Calculated properties

| Formula | Case | Functional | Remark | Result |
|---|---|---|---|---|
| β-Si$_3$N$_4$(0001) (F: 6.0 nm⁻², NH: 6.0 nm⁻²) | etch step (*N)2(*NH)SiF + HF(g) + H2O(g) → (*N)(*NH)SiF2 + *NH + H2O(g) (HF breaking the Si-N back bond (to *N), with H2O as the proton's relay), simulation cell of 1.50 nm² | r²SCAN+rVV10 | - | change in the cell's outward dipole (after the step, with any gaseous product gone, from the surface before the step) 0.02 e Å |
| (101) surface of α-cristobalite SiO$_2$ with 4.9 Q³ silanols per nm² | reaction O-H* + SiMe3(NHSiMe3) + H2O → O-SiMe3* + SiMe3(NH2) + H2O (first ligand exchange), in-plane supercell area of 1.63 nm² | RPBE//r²SCAN+rVV10 | r2SCAN+rVV10 missed its lab check on barriers; a lower path may exist | activation barrier (from the adsorbed state) 1.37 eV; transition-state energy (relative to the separated reactants) 1.29 eV; reverse barrier (from the adsorbed products) 2.12 eV; overall barrier (largest rise from any state to a later one, desorption included) 1.37 eV |
| amorphous phase of In-Ga-Zn-O with 1:3:2 cation stoichiometry | In atom (neighbours O at 2.09, 2.09, 2.14, 2.18 and 2.21 Å; nearest metal Ga at 3.25 Å; 2.48 Å from the defect) at interstitial H (charge +1; as a hydroxyl; nearest metals Zn at 2.4 Å, In at 2.5 Å, Zn at 2.6 Å, Ga at 2.8 Å and Zn at 3.5 Å) | LAK on r²SCAN geometries | such values missed their lab check, which had only other elements; a learned potential made the glass | quadrupole coupling C_Q of ¹¹⁵In 224 MHz; field-gradient asymmetry η 0.08 |
| amorphous In-Ga-Zn oxide (In:Ga:Zn = 2:1:2) | O atom (bonded to 2 In and 1 Zn; 2.63 Å from the defect) at an O vacancy holding one H (charge +1; as H on metal; the missing O was bonded to 3 In and 1 Zn; nearest metals In at 1.8 Å, Zn at 2.0 Å, In at 2.2 Å, Ga at 3.5 Å and Zn at 3.7 Å) | r²SCAN | such values missed their lab check; a learned potential made the glass; includes a lasting rearrangement of the glass | quadrupole coupling C_Q of ¹⁷O 5.54 MHz; field-gradient asymmetry η 0.65 |
| the transition state of the gas-phase protolysis Ta(CH3O)3Cl2 + CH3OH → Ta(CH3O)4Cl + HCl | singlet path | ωB97X-D3(BJ) | - | Ta-Cl distance (breaking bond) 2.96 Å; Ta-Cl Mayer bond order (breaking bond) 0.29; H-O distance (breaking bond) 1.59 Å; H-O Mayer bond order (breaking bond) 0.13; Ta-O distance (forming bond) 1.99 Å; Ta-O Mayer bond order (forming bond) 0.83 |
| atomic O on Si-terminated PtSi(011) (b < a < c setting) with 15.8 Si per nm² preadsorbed | in-plane cell area 1.58 nm² | rev-vdW-DF2 | the search may have missed a lower arrangement of the layer | net Bader charge on the adsorbate -1.61 e; work function change on adsorption 0.01 eV; highest harmonic wavenumber of the adsorbate 676 cm-1 |
| tetragonal (P42/nmc) Hf0.25Zr0.75O2 with Ca on 6.25% of the cation sites and compensating vacancies on 3.12% of the O sites | stress-free, one quasi-random Zr23Hf7Ca2O62 cell | r²SCAN+rVV10 | the tetragonal cell is distorted, and is tetragonal only on average | volume per cation site 33.71 Å³ |
| interstitial H near the interface of amorphous HfO2 on amorphous SiO2 | 4.0 Å into the amorphous HfO2 from interface 1, bonded to 1 O at charge +2, bonded to 3 Hf at charge -1 | HSE06 | one site in one model | net spin moment (charge state +1) 0.00 μB; length of the H atom's shortest bond, to O (charge state +1) 0.967 Å; intrinsic atomic orbital (IAO) charge of the H atom (charge state +1) 0.38 e |